First-principles data

Within DFT-r2SCAN, an O vacancy with added H near the interface of amorphous ZrO2 on amorphous Al2O3 (5.2 Å into the amorphous Al2O3 from interface 1) (remark: one site in one model; shallow levels aren't counted; the passivant doesn't stay bonded at the defect; a nearby site is lower; a lower state of another sort isn't counted; includes a wider rearrangement of the stack; its depth differs with its charge) is found to have a stable charge state at the a-ZrO2 VBM of 3 e and a stable defect charge for the Fermi level at the bottom of the conduction band of amorphous ZrO2 of -1 e.